Computed values

V$_2$Mo$_2$Al (C2/m)
functional: r²SCAN
V 3d partial density of states at the Fermi level per eV per V atom: 1.28
Mo 4d partial density of states at the Fermi level per eV per Mo atom: 0.69
Al 3p partial density of states at the Fermi level per eV per Al atom: 0.39

KNaMn$_2$F$_6$ (Cm)
functional: HSE06
largest magnitude of the magnetisation integrated over one Mn-centred atomic sphere: 4.25 μB